Calculated properties

crystal; space group; system; functional; remark; total energy with respect to the P4mm structure [meV atom⁻¹]
cubic PbTiO3; Pm-3m; started as Pm-3m; DFT (LDA); -; 17.40
orthorhombic TiBaO3; -; -; rigid-ion Morse (force field); doubtful; -0.01
TiSrO3; R3m, rhombohedral; -; rigid-ion Morse (force field); -; 0.00
ordered BaZr0.5Ti0.5O3; Fm-3m, cubic; -; PBE+U; doubtful: it includes the strain energy of another functional's geometry; -5.30